## LaZn2GaGe (space group Imm2), (1 0 0) surface plane, 8.5 Å thick film
r2SCAN results
work function: 4.00 eV

## Ti2PS2 (space group R-3m), sheet, 1 layer
rVV10 results
work function: 5.73 eV

## YPdNiIn (space group F-43m), (1 1 0) surface plane, 4.6 Å thick film
r2SCAN+rVV10 results
work function: 3.23 eV

## Ti2TaCo3 (space group P4/mmm), (101) surface, 8.2 Å film
HSE06 results
work function: 3.68 eV

## La2YRhPd2Sn3, (010) film, about 13 Å thick ({10-10} on the underlying hexagonal axes)
HSE06 results
work function: 2.65 eV

## Pt5Al (space group C2/m), (1 0 0) surface plane, 22.9 Å thick film
r2SCAN results
work function: 5.35 eV

## In2Te, (110) film, about 12 Å thick
LDA results
work function: 4.44 eV

## VSn2, (0001) film, about 7 Å thick, with Al for the outermost Sn
PBEsol results
remark: doubtful
work function: 4.16 eV

## Pd2Al, (001) surface slab, t ≈ 15 Å, outermost Pd atoms replaced with Au
HSE06 results
remark: doubtful
work function: 4.82 eV

## HfPt3Pd4 (space group Immm), (0 1 0) surface plane, 9.9 Å thick film
BEEF-vdW results
work function: 5.08 eV

## BaZnIn3 (space group I4mm), (1 0 0) surface plane, 7.1 Å thick film
r2SCAN+rVV10 results
work function: 3.68 eV

## LaRhAgGa2 (space group P4/nmm), (1 0 0) surface plane, 8.6 Å thick film
PBEsol results
work function: 3.94 eV